Calculated properties

transition-state theory on optB88-vdW//r²SCAN+rVV10 (no better than guessing on published processes) predicts that the initial uptake of (tert-butyl)phosphine with no inhibitor on Si(110), with one H on each top Si atom versus amorphous SiO2 with 4.1 OH per nm² (precursor supplied at 10 Pa) (remark: r2SCAN+rVV10 missed its lab check on sticking probabilities; first steps on ideal surfaces, not a film's selectivity; one patch of a glass that a learned potential made; the limits are for a further step that takes 1 s or no time; the slab has a lower form; this approach missed its lab check on selectivity; uptake on SiO2 may be too low) has a lower limit of log10 of the uptake rate on H-terminated Si(110) over that on SiO2 (400 °C) of 1.7, a lower limit of log10 of the uptake rate on H-terminated Si(110) over that on SiO2 (500 °C) of 1.7, a lower limit of log10 of the uptake rate on H-terminated Si(110) over that on SiO2 (600 °C) of 2.6, a upper limit of log10 of the uptake rate on H-terminated Si(110) over that on SiO2 (400 °C) of 5.3, a upper limit of log10 of the uptake rate on H-terminated Si(110) over that on SiO2 (500 °C) of 4.8 and a upper limit of log10 of the uptake rate on H-terminated Si(110) over that on SiO2 (600 °C) of 4.4.